When the reactant-side complex (gas-phase ligand exchange, Hf(CH3O)(CH3)3 + Al(CH3)3 → Hf(CH3)4 + Al(CH3O)(CH3)2) (singlet) is calculated with ωB97X-D3(BJ), the order of the additional carbon-aluminum bond between the two reacting species from Mayer analysis is 0.78 and the Hirshfeld partial charge summed over the first reactant's atoms is -0.04 e.